TaVC₂ (tantalum vanadium carbide) in Pmmn by PET-OMAD-S (machine-learned potential) -> formation energy -0.58 eV per atom
In₃NAs₂ in P3m1, [0001] axis strained uniaxially by +3% by PBEsol -> mean transverse strain -0.851 %